formula & space group & theory & cell volume per atom [Å³ per atom] \\
\hline
triclinic GaAl$_3$Te$_{10}$ & P1 & r2SCAN+D3(BJ) & 32.4 \\